Formula & Space group & Case & Theory & Result \\
\hline
TiPd$_2$Al & Fm$\bar{3}$m, No. 225 & constrained to the ZrPd$_2$Al lattice & LDA & electronic DOS in a window of about ±0.2 eV centered on the Fermi energy 0.895 states/eV per atom; average electron speed at the Fermi level 2.927 10⁵ m/s \\
Zn4Se3O & P-43m & - & PET-OMAD-S (machine-learned potential) & average κ$_L$ at 300 K 9.428 W/m·K; orientation-averaged phonon thermal conductivity at 300 K for isotopically pure material 9.794 W/m·K \\